compound & space group & system & method & result \\
\hline
C54 TiSi2 & Fddd & wavelength: 633, thickness: 10 & PBEsol & CIELAB b* 3; CIELAB chroma C*$_{ab}$ 3; solar absorptance α$_s$ (flat surface) 46 %; light transmittance τ$_v$ of a layer of thickness 10 nm under daylight illumination 22 %; width of the energy window where the principal components of Re ε differ in sign 0.00 eV; reflectance contrast between polarisations at 633 nm 2 points \\
Ca$_2$Mg$_{14}$Ag$_3$ & R$\bar{3}$m, rhombohedral & wavelength: 350, thickness: 10 & PBEsol & CIELAB b* 0.00; CIELAB chroma C*$_{ab}$ 1; solar absorptance α$_s$ (flat surface) 20 %; light transmittance τ$_v$ of a layer of thickness 10 nm under daylight illumination 26 %; width of the energy window where the principal components of Re ε differ in sign 0.00 eV; reflectance contrast between polarisations at 350 nm 1 points \\
Li$_{17}$Nb$_3$Rh$_2$Te$_8$ & P4/nmm, tetragonal & wavelength: 633, thickness: 10 & PBEsol & CIELAB b* 3; CIELAB chroma C*$_{ab}$ 4; solar absorptance α$_s$ (flat surface) 71 %; light transmittance τ$_v$ of a layer of thickness 10 nm under daylight illumination 59 %; width of the energy window where the principal components of Re ε differ in sign 0.00 eV; reflectance contrast between polarisations at 633 nm 7 points \\
Hf$_3$C$_2$As & P6$_3$/mmc, hexagonal & wavelength: 633, thickness: 10 & PBEsol & CIELAB b* 8; CIELAB chroma C*$_{ab}$ 9; solar absorptance α$_s$ (flat surface) 47 %; light transmittance τ$_v$ of a layer of thickness 10 nm under daylight illumination 27 %; width of the energy window where the principal components of Re ε differ in sign 0.00 eV; reflectance contrast between polarisations at 633 nm 7 points \\
Mg$_2$ZnGa$_2$ & Fdd2, orthorhombic & wavelength: 250, thickness: 10 & PBEsol & CIELAB b* 0.00; CIELAB chroma C*$_{ab}$ 0.00; solar absorptance α$_s$ (flat surface) 16 %; light transmittance τ$_v$ of a layer of thickness 10 nm under daylight illumination 14 %; width of the energy window where the principal components of Re ε differ in sign 0.00 eV; reflectance contrast between polarisations at 250 nm 11 points \\
AuSb$_8$ & P$\bar{3}$m1, trigonal & wavelength: 633, thickness: 10 & PBEsol & CIELAB b* 0.00; CIELAB chroma C*$_{ab}$ 0.00; solar absorptance α$_s$ (flat surface) 19 %; light transmittance τ$_v$ of a layer of thickness 10 nm under daylight illumination 13 %; width of the energy window where the principal components of Re ε differ in sign 0.00 eV; reflectance contrast between polarisations at 633 nm 0 points \\
TaCoP & Pnma, orthorhombic & wavelength: 633, thickness: 10 & r²SCAN & CIELAB b* 1; CIELAB chroma C*$_{ab}$ 3; solar absorptance α$_s$ (flat surface) 46 %; light transmittance τ$_v$ of a layer of thickness 10 nm under daylight illumination 20 %; width of the energy window where the principal components of Re ε differ in sign 0.00 eV; reflectance contrast between polarisations at 633 nm 6 points \\
BaMgIn$_3$ & I$\bar{4}$m2, tetragonal & wavelength: 250, thickness: 10 & PBEsol & CIELAB b* -3; CIELAB chroma C*$_{ab}$ 3; solar absorptance α$_s$ (flat surface) 39 %; light transmittance τ$_v$ of a layer of thickness 10 nm under daylight illumination 19 %; width of the energy window where the principal components of Re ε differ in sign 0.00 eV; reflectance contrast between polarisations at 250 nm 16 points \\